Calculated properties

pristine Si(001)(2×1), band of the Si-H stretch of SiH3 bonded to Si (mixed with the symmetric Si-H stretch of SiH2 bonded to Ge and Si; 3 modes per cell) at the reacting site after the step Si2H6(g) → Si2H5* + H* (at neighbouring atoms of two dimers in one row (bare Si and bare Ge)), 2.4 nm² cell / rev-vdW-DF2 (remark: the product may have lower forms) / intensity-weighted mean harmonic frequency 2141 cm⁻¹